{"formula": "Ga7P4Sb3", "sg": "Cm", "case": "Cm chemical order, 33% hetero-pairs", "xc": "SCAN", "remark": "doubtful: it includes the strain energy of another functional's geometry", "energy relative to the Cm order with 52% unlike pairs [meV/atom]": -0.284}